Relaxed structures from a DFT study of Fe on Ga's site at the As core of the perfect 60° dislocation in GaAs (F-43m)

They can include metastable forms and reference structures, such as a clean host or a free molecule. Learned potentials proposed many of the starting structures, and made any amorphous part.

The defect in the dipole's cell (As288FeGa287, charge +1, net moment 4 μB), relaxed in r2SCAN:
576
Lattice="18.9511 -19.7375 -0.8986 22.6495 19.7375 0.508 0 0 16.0337" pbc="T T T"
As 24.826 -0.433 -0.219
As 23.021 -3.708 0.019
Ga 18.347 -2.88 0.003
Ga 25.326 -2.869 0.021
Ga 23.185 -6.171 0.144
As 16.108 -3.751 0.087
Ga 11.644 -3.023 0.114
As 20.646 -16.859 0.203
Ga 23.02 -16.018 0.206
As 23.19 -13.554 0.234
As 25.609 -10.268 0.235
Ga 20.932 -9.452 0.218
As 20.879 -6.992 0.16
As 27.961 -6.914 0.212
Ga 16.279 -6.193 0.21
As 30.342 -3.433 0.191
Ga 16.128 -16.043 0.258
As 16.283 -13.59 0.315
Ga 25.551 -12.757 0.259
Ga 18.584 -12.743 0.257
As 18.629 -10.288 0.258
Ga 27.954 -9.43 0.28
Ga 30.305 -5.988 0.276
Ga 14.082 -9.508 0.374
As 14.034 -7.089 0.375
As 11.792 -10.297 0.497
Ga 32.883 -2.739 0.491
Ga 9.497 -6.337 0.588
As 7.181 -7.03 0.699
As 9.482 -3.923 0.686
As 40.436 -0.439 0.655
As 33.51 -0.319 0.732
Ga 35.921 0.442 0.686
As 36.466 2.865 0.829
Ga 5.178 -2.853 0.86
Ga 34.448 7.034 0.949
As 5.764 -0.431 1.048
Ga 1.203 0.443 1.043
Ga 32.141 3.965 1
Ga 8.194 0.401 1.113
As 8.834 2.795 1.141
As 29.905 3.107 1.138
As 32.134 6.354 1.05
Ga 29.827 10.291 1.148
Ga 27.569 7.078 1.232
As 27.533 9.502 1.245
Ga 11.373 3.527 1.312
As 11.313 6.05 1.281
As 25.32 6.19 1.349
Ga 13.663 6.938 1.341
As 13.663 9.454 1.282
Ga 22.977 10.279 1.345
Ga 25.335 13.587 1.328
Ga 25.45 3.745 1.412
As 18.407 6.151 1.414
Ga 20.714 6.981 1.405
As 20.673 9.443 1.374
Ga 16.009 10.276 1.352
As 23.032 12.737 1.371
As 16.07 12.763 1.353
Ga 18.43 13.557 1.392
As 25.51 16.043 1.406
As 16.251 2.833 1.481
As 23.215 2.862 1.509
Ga 18.556 3.685 1.502
As 18.628 16.021 1.452
Ga 21.002 16.862 1.457
As 14.43 -0.562 1.593
Ga 16.66 0.382 1.685
Ga 23.627 0.424 1.744
As 21.372 -0.438 1.77
As 28.275 -0.357 1.779
As 19.525 -3.716 2.028
Ga 21.801 -2.879 1.993
As 26.608 -3.655 2.069
Ga 14.942 -2.926 2.078
Ga 28.954 -2.769 2.125
Ga 30.272 0.902 2.066
As 17.207 -16.889 2.249
Ga 19.539 -16.022 2.215
Ga 22.042 -12.731 2.239
As 22.097 -10.267 2.226
Ga 24.426 -9.45 2.229
As 17.426 -7.012 2.217
As 24.393 -6.975 2.165
Ga 19.705 -6.17 2.156
Ga 26.719 -6.134 2.192
As 12.708 -3.769 2.235
As 19.714 -13.565 2.255
Ga 15.188 -12.742 2.333
As 29.12 -10.302 2.308
Ga 17.49 -9.459 2.264
As 31.481 -6.883 2.311
Ga 12.854 -6.21 2.34
As 15.211 -10.31 2.361
Ga 10.642 -9.511 2.514
Ga 33.86 -6.121 2.454
As 34.022 -3.637 2.502
As 10.615 -7.103 2.569
Ga 36.459 -2.863 2.563
Ga 6.085 -6.206 2.733
As 36.98 -0.434 2.679
Ga 39.363 0.416 2.669
As 6.181 -3.771 2.83
Ga 8.48 -3.075 2.77
Ga 32.576 0.728 2.778
Ga 35.466 3.785 2.852
As 35.544 6.207 2.931
As 2.3 -0.416 3.029
As 33.176 3.083 2.973
As 9.109 -0.72 3.082
Ga 4.684 0.439 3.059
As 5.211 2.869 3.101
Ga 7.65 3.635 3.15
Ga 31.001 7.118 3.075
As 30.97 9.522 3.13
Ga 28.765 3.905 3.16
As 7.762 6.123 3.17
As 28.723 6.313 3.219
As 12.683 2.723 3.344
Ga 10.136 6.915 3.263
As 24.119 9.457 3.34
Ga 12.493 10.326 3.267
Ga 26.4 10.306 3.266
As 26.436 12.744 3.312
As 26.601 2.915 3.422
Ga 15.003 3.649 3.445
As 14.886 6.132 3.368
As 21.886 6.16 3.413
Ga 17.215 6.972 3.405
Ga 24.165 7.007 3.357
As 17.186 9.448 3.365
Ga 19.515 10.265 3.379
As 19.578 12.73 3.393
Ga 21.907 13.563 3.386
As 22.107 16.022 3.449
Ga 24.441 16.89 3.427
Ga 13.202 0.258 3.502
As 19.767 2.859 3.532
Ga 22.042 3.704 3.497
As 17.892 -0.442 3.737
Ga 20.156 0.413 3.728
Ga 27.047 0.5 3.732
As 24.826 -0.43 3.791
As 23.02 -3.706 4.026
Ga 18.332 -2.875 4.003
Ga 25.326 -2.867 4.029
As 16.095 -3.757 4.093
As 20.652 -16.861 4.209
Ga 23.028 -16.025 4.21
As 23.193 -13.559 4.242
As 25.611 -10.273 4.244
Ga 20.932 -9.45 4.225
As 20.879 -6.99 4.168
As 27.962 -6.916 4.222
Ga 16.269 -6.196 4.219
Ga 23.185 -6.169 4.152
As 30.342 -3.433 4.199
Ga 16.128 -16.044 4.264
As 16.284 -13.592 4.32
Ga 25.555 -12.764 4.269
Ga 18.583 -12.74 4.263
As 18.629 -10.284 4.264
Ga 27.955 -9.433 4.293
As 14.001 -7.033 4.333
Ga 30.305 -5.989 4.285
Ga 11.663 -3.025 4.34
Ga 14.065 -9.466 4.355
As 11.184 -0.649 4.406
As 11.785 -10.281 4.496
Ga 32.881 -2.739 4.499
Ga 9.475 -6.362 4.608
As 7.167 -7.048 4.715
As 9.487 -3.976 4.729
As 40.447 -0.44 4.659
As 33.508 -0.319 4.738
Ga 35.917 0.442 4.691
As 36.465 2.864 4.835
Ga 5.187 -2.857 4.865
Ga 1.222 0.44 5.041
Ga 32.142 3.97 5.007
Ga 34.447 7.047 4.952
As 5.749 -0.443 5.066
Ga 8.176 0.347 5.075
As 29.907 3.11 5.146
As 32.135 6.36 5.056
As 8.839 2.756 5.154
Ga 27.565 7.074 5.241
Ga 29.818 10.28 5.158
Ga 11.373 3.464 5.305
As 11.322 6.011 5.279
Ga 13.66 6.93 5.349
As 13.662 9.449 5.292
As 27.527 9.495 5.254
Ga 25.34 13.588 5.334
Ga 25.447 3.742 5.42
As 18.41 6.155 5.423
As 25.317 6.188 5.357
Ga 20.717 6.984 5.413
As 20.675 9.445 5.382
Ga 16.008 10.274 5.36
Ga 22.98 10.28 5.353
As 23.036 12.737 5.378
As 16.07 12.761 5.362
Ga 18.431 13.557 5.401
As 25.519 16.041 5.411
As 16.259 2.841 5.493
As 23.211 2.861 5.517
Ga 18.562 3.691 5.513
As 18.63 16.02 5.459
Ga 21.006 16.862 5.464
As 14.454 -0.528 5.64
Ga 16.689 0.395 5.706
As 21.358 -0.438 5.774
As 28.278 -0.356 5.787
Ga 23.617 0.422 5.75
As 19.517 -3.714 6.028
Ga 21.795 -2.879 5.997
As 26.609 -3.653 6.076
Ga 14.944 -2.926 6.084
Ga 28.955 -2.768 6.132
Ga 30.274 0.905 6.074
Ga 19.538 -16.022 6.217
Ga 22.04 -12.73 6.242
As 22.097 -10.266 6.231
Ga 24.426 -9.449 6.234
As 17.422 -7.013 6.223
As 24.393 -6.974 6.171
Ga 19.7 -6.169 6.16
Ga 26.719 -6.131 6.199
As 17.206 -16.89 6.253
As 19.713 -13.564 6.258
Ga 15.184 -12.734 6.328
As 15.202 -10.297 6.341
As 29.122 -10.32 6.314
Ga 17.487 -9.46 6.27
As 31.48 -6.887 6.32
As 12.762 -3.871 6.329
Ga 12.877 -6.283 6.375
Ga 10.64 -9.524 6.528
Ga 33.858 -6.123 6.461
As 34.019 -3.638 6.509
As 10.616 -7.123 6.582
Ga 36.455 -2.864 6.568
Ga 6.078 -6.21 6.746
As 36.976 -0.435 6.682
Ga 39.357 0.416 6.666
As 6.171 -3.776 6.846
Ga 8.471 -3.087 6.784
Ga 32.578 0.729 6.785
Ga 35.467 3.788 6.857
As 35.543 6.211 6.933
As 2.295 -0.417 7.043
As 33.177 3.085 6.978
As 9.081 -0.725 7.131
Ga 4.679 0.435 7.068
As 5.211 2.864 7.111
Ga 30.999 7.111 7.084
As 30.968 9.514 7.139
Ga 7.656 3.616 7.154
Ga 28.763 3.902 7.168
As 7.765 6.108 7.18
As 28.721 6.309 7.227
Ga 10.144 6.888 7.263
As 24.116 9.454 7.349
Ga 12.491 10.32 7.275
Ga 26.397 10.303 7.275
As 26.431 12.74 7.323
As 12.674 2.711 7.362
As 26.6 2.913 7.43
As 14.883 6.124 7.377
As 21.885 6.159 7.422
Ga 17.212 6.967 7.414
Ga 24.164 7.005 7.366
As 17.184 9.444 7.373
Ga 19.514 10.263 7.386
As 19.578 12.729 7.401
Ga 21.907 13.562 7.392
Ga 24.445 16.888 7.432
Ga 13.165 0.256 7.537
As 19.767 2.858 7.543
Ga 15 3.64 7.458
Ga 22.042 3.703 7.507
As 22.109 16.021 7.456
Ga 20.158 0.413 7.744
Ga 27.046 0.498 7.737
As 17.893 -0.445 7.759
As 24.825 -0.432 7.795
As 23.019 -3.707 8.029
Ga 18.344 -2.88 8.016
Ga 25.325 -2.868 8.035
As 16.105 -3.749 8.105
As 20.645 -16.859 8.213
Ga 23.019 -16.016 8.21
As 23.189 -13.553 8.245
As 25.61 -10.271 8.248
Ga 20.931 -9.452 8.23
As 20.878 -6.992 8.171
As 27.962 -6.917 8.227
Ga 16.274 -6.196 8.229
Ga 23.184 -6.17 8.157
As 30.342 -3.434 8.208
Ga 16.127 -16.043 8.267
As 16.281 -13.589 8.318
Ga 25.552 -12.761 8.27
Ga 18.582 -12.744 8.269
As 18.628 -10.289 8.268
Ga 27.955 -9.434 8.293
As 14.03 -7.095 8.349
Ga 30.304 -5.99 8.292
Ga 14.081 -9.513 8.367
Ga 11.659 -3.061 8.357
As 11.789 -10.298 8.505
Ga 32.883 -2.739 8.507
As 11.165 -0.691 8.452
Ga 9.475 -6.383 8.618
As 7.163 -7.058 8.724
As 9.479 -3.997 8.741
As 40.426 -0.44 8.662
As 33.511 -0.319 8.746
Ga 35.922 0.443 8.699
As 36.465 2.866 8.841
Ga 5.174 -2.861 8.875
Ga 1.188 0.445 9.036
Ga 32.141 3.963 9.015
Ga 34.447 7.034 8.961
As 5.725 -0.446 9.091
Ga 8.159 0.334 9.12
As 32.134 6.352 9.064
As 8.827 2.743 9.179
As 29.906 3.104 9.153
Ga 27.564 7.069 9.249
Ga 29.815 10.27 9.166
Ga 11.36 3.441 9.325
As 11.32 5.996 9.294
As 13.66 9.444 9.3
As 27.524 9.49 9.263
Ga 25.333 13.583 9.343
Ga 25.447 3.74 9.429
As 18.406 6.149 9.433
As 25.315 6.185 9.366
Ga 13.656 6.923 9.358
Ga 20.713 6.979 9.422
As 20.671 9.441 9.391
Ga 16.006 10.27 9.368
Ga 22.975 10.277 9.361
As 23.03 12.734 9.387
As 16.067 12.758 9.37
Ga 18.427 13.554 9.407
As 25.509 16.036 9.423
As 16.252 2.83 9.506
As 23.213 2.859 9.527
Ga 18.558 3.683 9.524
As 18.624 16.018 9.465
Ga 20.996 16.86 9.466
As 14.418 -0.537 9.693
Ga 16.673 0.38 9.726
As 21.37 -0.441 9.781
As 28.275 -0.359 9.794
Ga 23.626 0.422 9.758
As 19.532 -3.72 10.036
Ga 21.806 -2.882 10.006
As 26.608 -3.655 10.083
Ga 14.96 -2.933 10.107
Ga 28.953 -2.77 10.14
Ga 30.273 0.899 10.08
Ga 19.537 -16.023 10.226
As 22.095 -10.267 10.239
Ga 24.424 -9.45 10.24
As 17.431 -7.021 10.228
As 24.392 -6.975 10.178
Ga 19.708 -6.174 10.168
Ga 26.719 -6.134 10.206
As 17.204 -16.886 10.261
As 19.711 -13.565 10.268
Ga 15.19 -12.753 10.34
Ga 22.039 -12.731 10.251
As 29.119 -10.31 10.317
Ga 17.492 -9.468 10.277
As 31.48 -6.885 10.327
As 12.797 -3.944 10.298
As 15.214 -10.323 10.356
Ga 12.89 -6.35 10.372
Ga 10.641 -9.546 10.536
Ga 33.859 -6.122 10.469
As 34.02 -3.637 10.518
As 10.616 -7.148 10.59
Ga 36.457 -2.864 10.578
As 36.978 -0.433 10.693
Ga 39.36 0.418 10.681
Ga 6.073 -6.223 10.752
Ga 8.465 -3.125 10.795
Ga 32.578 0.726 10.794
As 6.16 -3.787 10.854
Ga 35.467 3.783 10.867
As 35.544 6.204 10.944
As 2.242 -0.415 11.037
Ga 4.594 0.457 11.042
As 33.176 3.082 10.988
As 5.192 2.872 11.111
Ga 30.997 7.101 11.092
As 30.965 9.502 11.146
As 9.021 -0.753 11.22
Ga 7.637 3.634 11.16
Ga 28.763 3.895 11.176
As 7.756 6.121 11.182
As 28.719 6.302 11.235
Ga 10.134 6.903 11.26
Ga 12.491 10.322 11.281
Ga 26.394 10.297 11.284
As 26.425 12.735 11.331
As 12.664 2.707 11.41
As 26.599 2.909 11.438
As 14.879 6.12 11.387
As 21.884 6.157 11.431
Ga 17.21 6.963 11.424
Ga 24.162 7.002 11.374
As 17.181 9.44 11.382
As 24.113 9.452 11.357
Ga 19.51 10.26 11.395
As 19.572 12.725 11.409
Ga 21.899 13.559 11.4
Ga 24.419 16.886 11.432
Ga 15.004 3.637 11.477
Ga 22.042 3.702 11.516
As 22.09 16.018 11.461
As 19.767 2.856 11.553
Ga 13.324 0.312 11.701
Ga 20.171 0.411 11.746
Ga 27.046 0.495 11.746
As 17.913 -0.45 11.76
As 24.826 -0.434 11.805
As 23.021 -3.709 12.042
Ga 18.362 -2.882 12.021
Ga 25.326 -2.87 12.045
As 16.132 -3.768 12.104
As 20.643 -16.859 12.225
Ga 23.016 -16.018 12.222
Ga 20.931 -9.453 12.242
As 20.879 -6.993 12.183
As 27.961 -6.915 12.235
Ga 16.286 -6.212 12.235
Ga 23.186 -6.171 12.167
As 30.341 -3.433 12.216
Ga 16.128 -16.043 12.282
As 16.281 -13.591 12.337
As 23.188 -13.554 12.256
Ga 25.55 -12.756 12.279
Ga 18.583 -12.744 12.28
As 18.628 -10.288 12.28
As 25.608 -10.268 12.257
Ga 27.954 -9.432 12.301
Ga 30.304 -5.989 12.3
Ga 11.699 -3.3 12.345
As 11.267 -0.907 12.348
Ga 14.088 -9.534 12.376
As 14.045 -7.12 12.356
As 11.791 -10.303 12.519
Ga 32.882 -2.739 12.516
Ga 9.466 -6.429 12.627
As 7.151 -7.079 12.731
As 40.432 -0.439 12.679
Ga 35.92 0.442 12.71
As 9.458 -4.045 12.751
As 33.509 -0.319 12.755
Ga 5.14 -2.861 12.864
As 36.465 2.865 12.852
As 5.616 -0.425 13.049
Ga 32.141 3.962 13.025
Ga 34.447 7.03 12.972
Ga 1.199 0.444 13.064
Ga 7.973 0.381 13.093
As 32.133 6.35 13.074
As 8.793 2.75 13.172
As 29.905 3.104 13.163
Ga 29.81 10.252 13.172
As 11.304 6.028 13.29
Ga 27.561 7.062 13.256
As 13.659 9.447 13.308
As 27.517 9.481 13.271
Ga 25.326 13.582 13.349
Ga 11.349 3.496 13.357
Ga 25.447 3.737 13.437
As 18.407 6.15 13.442
As 25.313 6.181 13.374
Ga 13.654 6.927 13.367
Ga 20.714 6.98 13.431
As 20.67 9.441 13.399
Ga 16.006 10.271 13.377
Ga 22.974 10.276 13.369
As 23.025 12.733 13.395
As 16.067 12.759 13.378
Ga 18.428 13.555 13.417
As 25.483 16.037 13.421
As 16.256 2.828 13.518
As 23.212 2.857 13.534
Ga 18.557 3.686 13.533
As 18.625 16.019 13.476
Ga 20.999 16.862 13.481
Ga 16.705 0.375 13.726
As 14.467 -0.51 13.799
As 21.369 -0.442 13.792
As 28.276 -0.359 13.804
Ga 23.624 0.419 13.767
Ga 21.803 -2.882 14.018
As 19.529 -3.719 14.053
As 26.608 -3.655 14.094
Ga 14.987 -2.918 14.078
Ga 28.954 -2.77 14.149
Ga 30.273 0.9 14.092
Ga 19.538 -16.022 14.24
As 22.096 -10.267 14.25
As 17.43 -7.019 14.245
As 24.392 -6.974 14.189
Ga 19.707 -6.173 14.18
Ga 26.719 -6.134 14.216
As 17.205 -16.888 14.274
As 19.712 -13.565 14.279
Ga 22.04 -12.731 14.262
As 29.118 -10.305 14.328
Ga 17.49 -9.467 14.291
Ga 24.425 -9.449 14.252
As 31.48 -6.883 14.336
As 12.864 -4.005 14.309
Ga 15.189 -12.744 14.358
As 15.209 -10.311 14.383
Ga 12.915 -6.402 14.39
Ga 10.64 -9.547 14.55
Ga 33.859 -6.121 14.478
As 34.02 -3.637 14.527
As 10.624 -7.147 14.602
Ga 36.457 -2.864 14.588
As 36.977 -0.434 14.703
Ga 39.359 0.417 14.694
Ga 6.054 -6.242 14.755
As 6.094 -3.811 14.845
Ga 8.376 -3.15 14.765
Ga 32.578 0.727 14.804
As 11.188 -0.744 14.913
Ga 35.467 3.783 14.878
As 33.176 3.082 14.998
As 35.544 6.205 14.957
As 8.795 -0.74 15.07
As 2.274 -0.415 15.066
Ga 4.644 0.452 15.1
As 5.195 2.876 15.128
Ga 30.997 7.103 15.103
Ga 7.632 3.641 15.163
Ga 28.763 3.898 15.185
As 7.756 6.127 15.193
As 28.719 6.305 15.244
As 30.965 9.505 15.156
Ga 10.133 6.91 15.276
Ga 12.491 10.325 15.29
Ga 26.389 10.29 15.292
As 26.41 12.724 15.337
As 12.618 2.74 15.392
As 26.599 2.911 15.447
As 14.878 6.119 15.393
As 21.884 6.157 15.439
Ga 17.208 6.965 15.431
Ga 24.162 7 15.383
As 17.182 9.443 15.39
As 24.11 9.448 15.366
Ga 19.512 10.262 15.404
As 19.575 12.728 15.418
Ga 21.903 13.561 15.411
Ga 14.972 3.627 15.475
Ga 22.043 3.702 15.524
As 22.101 16.02 15.475
Ga 24.433 16.889 15.453
As 19.77 2.856 15.559
Fe 13.175 0.368 15.683
As 17.917 -0.446 15.778
Ga 20.173 0.412 15.761
Ga 27.046 0.496 15.756
